{"formula": "Pt₂Bi₂O₇", "sg": "Fd3̄m, #227", "xc": "r²SCAN", "formation enthalpy [eV/atom]": -0.98}
{"formula": "BiSiSe₃", "sg": "R3̄, #148", "xc": "r²SCAN+rVV10", "crystal density [g cm⁻³]": 5.75, "formation energy with respect to competing phases [meV/atom]": -29, "atomization energy per atom [eV/atom]": 3.57}
{"formula": "Sc₂CHF", "sg": "P3m1, #156", "xc": "r²SCAN+rVV10", "formation enthalpy [eV/atom]": -1.73}
{"formula": "Mg₃Sr₂O₅", "sg": "Cmcm, #63", "xc": "r²SCAN", "formation enthalpy [eV/atom]": -2.90}
{"formula": "GaCuGeP₃", "sg": "P222₁, #17", "xc": "r²SCAN+rVV10", "net magnetization [Bohr magnetons per atom]": 0.00}
{"formula": "SnCdBr₆", "sg": "R3̄, #148", "xc": "QSGW with the vertex", "vertex-corrected QSGW band gap [eV]": 2.89, "Eg^dir (QSGW + vertex) [eV]": 2.89}
{"formula": "Na₃CsS₁₀", "sg": "P2₁/c, #14", "xc": "HSE", "mean atomic volume [Å^3/atom]": 27.8}
{"formula": "Fe4GaSb", "sg": "P3m1", "xc": "r²SCAN+rVV10", "largest atomic magnetic moment [μB]": 2.88, "magnetisation μ0M [T]": 1.38, "magnitude of the spin polarization at the Fermi level [%]": 61, "lowest energy among non-FM spin configurations, referenced to FM [meV per magnetic atom]": 12}
{"formula": "V₂GaInO₆", "sg": "Ibca, #73", "xc": "r²SCAN+U", "mean atomic volume [Å^3/atom]": 11.0}
{"formula": "HfAg₂GeO₅", "sg": "P4₁, #76", "xc": "r²SCAN", "mean atomic volume [Å^3/atom]": 14.3}
{"formula": "Bi2Cu2O5", "sg": "Iba2", "xc": "r²SCAN+rVV10", "largest atomic magnetic moment [μB]": 0.57, "magnetisation μ0M [T]": 0.00, "lowest energy among non-FM spin configurations, referenced to FM [meV per magnetic atom]": -76}
{"formula": "Ru2WO6", "sg": "I41/amd", "xc": "r²SCAN", "largest atomic magnetic moment [μB]": 0.57, "magnetisation μ0M [T]": 0.00, "lowest energy among non-FM spin configurations, referenced to FM [meV per magnetic atom]": -27}
{"formula": "CdK₄SbAs", "sg": "R3m, #160", "xc": "r²SCAN", "crystal density [g cm⁻³]": 2.65, "formation energy with respect to competing phases [meV/atom]": 15, "atomization energy per atom [eV/atom]": 1.97}
{"formula": "CrVF7", "sg": "Imma", "xc": "r²SCAN+U+rVV10", "largest atomic magnetic moment [μB]": 2.40, "magnetisation μ0M [T]": 0.20, "lowest energy among non-FM spin configurations, referenced to FM [meV per magnetic atom]": -9}
{"formula": "perovskite KNiF3", "sg": "Pm-3m", "xc": "HSE", "calculated band gap Eg [eV]": 6.19, "expt.": "band gap = 6.2 eV (cubic perovskite, approximate value)"}
{"formula": "W₃O₅", "sg": "Pnnm, #58", "xc": "r²SCAN", "formation enthalpy [eV/atom]": -1.89}
{"formula": "CsLiCl2", "sg": "P4/nmm", "xc": "PBE0", "remark": "the crystal is unstable", "ESW width vs Li [V]": 3.85}
{"formula": "Pt₄Ni₃", "sg": "I4/mmm, #139", "xc": "r²SCAN", "largest atomic magnetic moment [μB]": 1.09, "magnetisation μ0M [T]": 0.47, "magnitude of the spin polarization at the Fermi level [%]": 48, "lowest energy among non-FM spin configurations, referenced to FM [meV per magnetic atom]": 11}
{"formula": "V₄HfO₆", "sg": "Pnma, #62", "xc": "HSE", "net magnetization [Bohr magnetons per atom]": 0.00}
{"formula": "BiSn₂F", "sg": "P4/nmm, #129", "xc": "r²SCAN+rVV10", "crystal density [g cm⁻³]": 8.11, "formation energy with respect to competing phases [meV/atom]": 255, "atomization energy per atom [eV/atom]": 3.25, "electronic DOS g(EF) [per eV per atom]": 0.45}
{"formula": "fluorite-type PtGa2", "sg": "Fm-3m", "xc": "r²SCAN", "net magnetization [Bohr magnetons per atom]": 0.00}
{"formula": "TiLaAs₂", "sg": "P2₁/m, #11", "xc": "r²SCAN+rVV10", "mean atomic volume [Å^3/atom]": 24.4}
{"formula": "InY₂Li₃F₁₂", "sg": "C2/c, #15", "xc": "HSE", "calculated band gap Eg [eV]": 7.62}
{"formula": "PaRbS₃", "sg": "Pm3̄m, #221", "xc": "HSEsol", "mean atomic volume [Å^3/atom]": 28.1}
{"formula": "Cu₃LiCs₂F₁₂", "sg": "R3̄m, #166", "xc": "r²SCAN+U", "net magnetization [Bohr magnetons per atom]": 0.00}
{"formula": "Li3Mg2Ni2RuO8", "sg": "Cmm2", "xc": "r²SCANh", "formation enthalpy [eV/atom]": -2.00}
{"formula": "Ru3Te5", "sg": "P21/c", "xc": "r²SCAN+rVV10", "formation enthalpy [eV/atom]": -0.31}
{"formula": "Ge₂SiO₆", "sg": "Ibam, #72", "xc": "HSE", "calculated minimum direct energy gap [eV]": 5.95, "crystal density [g cm⁻³]": 3.21, "formation energy with respect to competing phases [meV/atom]": 34}
{"formula": "NiCo₃U₄", "sg": "Pmm2, #25", "xc": "r²SCAN", "remark": "the magnetic order is undecided", "net magnetization [Bohr magnetons per atom]": 0.00}
{"formula": "AlBe₄O₄N", "sg": "R3̄m, #166", "xc": "r²SCANh", "formation enthalpy [eV/atom]": -2.66}
{"formula": "Co₂BaO₃", "sg": "Fdd2, #43", "xc": "r²SCANh", "calculated minimum direct energy gap [eV]": 3.18, "crystal density [g cm⁻³]": 5.81, "formation energy with respect to competing phases [meV/atom]": 110}
{"formula": "MnSiN2", "sg": "I-42d", "case": "double counting: fixed, bands: r2scan, kelvin: 600", "xc": "r²SCAN+DMFT at 600 K with a fixed double counting", "share of the density of states projected onto magnetic ions at the poorer gap edge in dynamical mean-field theory (0 if there is no gap or a wide band sets it) [%]": 41, "mean long-time local moment on manganese in dynamical mean-field theory [μB]": 4.52}